Simulation summary

DFT (PBE) predicts that Na4RuPtSb4 (P-1, triclinic) has a density of states within about 0.4 eV of the Fermi level of 0.484 states/eV per atom. rev-vdW-DF2 predicts that alpha-GeSe has a mean electron mass of 0.24 m_e.